{"compound": "Ni2SiO4", "space_group": "Fd-3m", "system": "Pd_Ni center, sublattice concentration 1/8", "method": "r2SCAN+rVV10", "maximum local spin moment [μ_B]": 1.686}